Within ωB97M-V//PBE0-D3(BJ), gaseous Co(mmp)3 (mmp: 1-methoxy-2-methyl-2-propoxo) (remark: a ground state's spin is unsure) is found to have a ΔET–Q (E_triplet − E_quintet) of 8.3 kJ/mol and an energy of the broken-symmetry singlet relative to the quintet of 22.6 kJ/mol.
Within r2SCAN-D4//PBE0-D3(BJ), gaseous Fe(dmap)2 (dmap: 1-dimethylamino-2-propoxo) (remark: a ground state's spin is unsure) is found to have a ΔET–Q (E_triplet − E_quintet) of 5.3 kJ/mol and an energy of the broken-symmetry singlet relative to the quintet of 42.5 kJ/mol.